Simulation summary

When the (010) facet of orthorhombic GaAl2P3 (Cmc21) (10.0 Å film) is calculated with LDA, the ionization potential is 5.51 eV. We ran MS1 on the (010) facet of monoclinic Sc2Te3 (P21/m) (8.1 Å film) and found that its ionization potential is 5.61 eV. When the (010) facet of monoclinic Mg2CdZnSe4 (Cm) (10.4 Å film) is calculated with HISS, the ionization potential is 6.92 eV. When a 2D sheet of trigonal BiSF (P3m1) (3 layers) is calculated with LDA (remark: doubtful), the ionization potential is 7.10 eV. When the (11-20) facet of rhombohedral KCaBr3 (R-3) (7.6 Å film) is calculated with HSE12, the ionization potential is 7.79 eV. When the (010) facet of monoclinic Lu2Si2O7 (P21/c) (15.9 Å film) is calculated with HSE06, the ionization potential is 7.79 eV. We ran r2SCAN on the (010) surface of Bi2AsS2 (C2/m) (8.1 Å film) and found that its ionization potential is 5.16 eV. When a (10-10) film of BaO (about 8 Å thick, with Pb for the outermost Ba) is calculated with PBEsol, the ionization potential is 4.51 eV. When a 2D sheet of SbSeCl is calculated with mBEEF, the ionization potential is 6.38 eV. When the (010) facet of orthorhombic CsSnF3 (Pnma) (4.5 Å film) is calculated with PBEsol, the ionization potential is 5.49 eV. We ran HSE06 on the (110) facet of cubic CsLiSeO4 (F-43m) (8.6 Å film) and found that its ionization potential is 7.74 eV. When a film with its surfaces parallel to the (11-20) planes of KScSe2 (about 14 Å thick (on the ordered crystal's own axes)) is calculated with PBEsol, the ionization potential is 4.40 eV. When the (110) facet of monoclinic Fr5Br2I3 (C2/m) (5.1 Å film) is calculated with HSE12, the ionization potential is 6.20 eV. We ran r2SCAN+D3(BJ) on a 2D sheet of monoclinic SbSeO (C2) (2 layers) and found that its ionization potential is 5.42 eV. When the (110) surface of LaCoC2 (Amm2) (11.8 Å film) is calculated with LDA, the ionization potential is 3.34 eV. When the (010) facet of monoclinic Cu2HgIn2S5 (Cm) (3.9 Å film) is calculated with HSE06, the ionization potential is 5.64 eV. When the (100) facet of monoclinic AgPb2ClBr4 (C2/m) (11.9 Å film) is calculated with PBEsol+D3(BJ), the ionization potential is 6.36 eV. When the (010) facet of monoclinic CdZn3Te4 (Cm) (10.9 Å film) is calculated with AM05, the ionization potential is 5.15 eV. When an I-on-Se substitution (I_Se) in a sheet of Ga2SeS (1 in 8) is calculated with r2SCAN (remark: doubtful), the ionization potential is 4.62 eV. When a 2D sheet of monoclinic Hf3SnSe8 (P2/m) (1 layer) is calculated with HISS, the ionization potential is 6.64 eV. We ran rVV10 on a sheet of HfTiSnS6 (Cm) (3 layers) (remark: doubtful) and found that its ionization potential is 6.60 eV. We ran HSE06 on the (001) surface of NaAsS2 (C2/c) (11.0 Å film) and found that its ionization potential is 5.61 eV. When the (11-20) facet of rhombohedral KTlCl2 (R3m) (6.5 Å film) is calculated with mBEEF, the ionization potential is 6.12 eV. When a 2D sheet of monoclinic ZrSn2S2Se4 (C2/m) (2 layers) is calculated with LDA, the ionization potential is 6.08 eV. We ran HSE06 on the (001) facet of tetragonal CsTcO4 (7.0 Å film) and found that its ionization potential is 8.41 eV. We ran r2SCAN on the (100) facet of monoclinic In2Al3N5 (C2) (3.6 Å film) and found that its ionization potential is 5.10 eV. We ran LDA on the (001) facet of scheelite-type KTcO4 (I41/a) (6.3 Å film) and found that its ionization potential is 7.63 eV. When the (11-20) facet of trigonal Cs2FeF6 (P-3m1) (6.1 Å film) is calculated with HSE06, the ionization potential is 7.55 eV. When a 2D sheet of hexagonal InGaS2 (P63mc) (3 layers) is calculated with r2SCAN+D4 (remark: doubtful), the ionization potential is 6.60 eV. We ran r2SCAN+D3(BJ) on a 2D sheet of triclinic CuS2C2O6F6 (P-1) (1 layer) and found that its ionization potential is 6.91 eV. We ran PBEsol on the (010) facet of monoclinic Bi2Te2Se (P21/m) (10.8 Å film) (remark: doubtful: the cell's symmetry or starting geometry may have kept it from a lower structure) and found that its ionization potential is 5.09 eV. We ran r2SCAN on the (110) facet of orthorhombic PbClBr (Pnma) (3.9 Å film) and found that its ionization potential is 7.15 eV.